Computed values

* CdSnO2 (Cmc21, #36): LAK (remark: doubtful: it includes the strain energy of another functional's geometry) enthalpy of formation -1.34 eV per atom
* MgZn2O3 (Cm): DFT (PBE) shortest center-to-vertex distance in the Mg coordination polyhedron 1.979 Å, maximum distance from Mg to its first-shell neighbors 2.002 Å
* Li3BiS3 (R3c, #161): PBE0 calculated VBM–CBM gap 4.15 eV
* TiRuIr2O8 (Pmmm, #47), +2% (001) biaxial strain: MACE-MPA-0 (machine-learned potential) energy difference ΔE with respect to the unstrained lattice 13.24 meV per atom, average in-plane normal stress (+ tensile, − compressive) 9.374 GPa
* SeSi3O8 (C2, #5): HSE06@PBE calculated VBM–CBM gap 5.50 eV
* Pt4S3Se5 (P3m1, #156), shear strain of +3% between the [0001] and [1-100] directions: DFT-LDA DOS within ~0.4 eV of E_F 0.234 states/eV per atom
* B2 CdY: r2SCAN meta-GGA DOS within ~0.2 eV of E_F 0.855 states/eV per atom, average Fermi velocity 4.292 10⁵ m/s
* MoSeTe (P-6m2), +2% biaxial strain in the (0001) plane: DFT (PBE) calculated VBM–CBM gap 0.00 eV